DFT results

r2SCAN+D3(BJ) predicts that substitutional As on the S site (site 2 of 3) in trigonal Sn2HfS3Se3 (P3m1) (1 in 12) has a lattice constant a of 3.722 Å, a lattice constant c of 18.36 Å, a mean distance from the doped site to its 3 nearest neighbours of 2.700 Å and a change in volume per atom of 0.602 %.
HSE06 gives a sheet of LuOBr an electron affinity of 2.83 eV.
LDA predicts that a neutral As vacancy in orthorhombic MgCa2PAs (Cmc2_1) (30-atom cell) (remark: doubtful: a missing or small moment may come from starting with too little spin, or none) has a net spin moment of the cell of 0.000 μB and a largest spin moment on one atom of 0.000 μB.
GGA-PBEsol gives tetragonal SnNiPd2 (P4/mmm) (remark: doubtful: the average over energy may be far from the value at the Fermi level itself, and can even change the other way) a density of states within about 0.4 eV of the Fermi level of 0.662 states/eV per atom.
HSE06 predicts that the (110) surface of MnAl (Pm-3m) (14.4 Å film) (remark: doubtful: it includes the strain energy of another functional's geometry) has a surface energy of 1.11 J/m².
PBEsol+DMFT predicts that Co8Ge (I4/mmm) has a largest lasting moment of a d shell in the paramagnet of 0.745 μB and a largest instantaneous moment of a d shell of 1.591 μB.
SevenNet-0 (machine-learned potential) gives substitutional Ru on the Fe site (next to 2 Al and 12 Fe) in tetragonal AlFe3 (P4/mmm) (1 in 24) (remark: doubtful: it relaxed to a cell whose proportions differ from the given one's by over 8%) a substitution energy of -0.76 eV.
HSE06 gives the (11-20) surface of rhombohedral In2Zn2O5 (R3m) (3.4 Å film) a theoretical smallest direct gap of 2.514 eV.
GGA-PBEsol gives substitutional Au on the Si site in HP3-SiS2 (1 in 8) a net spin moment of the cell of 1 μB and a largest spin moment on one atom of 0.115 μB.
r²SCAN gives a neutral Ga vacancy (site 4 of 4) in Ga9NAs8 (P31m) (36-atom cell) a mean outward shift of the defect site's first shell of neighbours of -0.252 Å and a largest shift of a host atom of 0.314 Å.
TM gives L12 Pd3Fe (remark: doubtful) a mean Fermi velocity of 3.020 10⁵ m/s.
RPA@r2SCAN gives Ti3Fe5RuSi3 (Imm2) a formation energy of -0.62 eV per atom.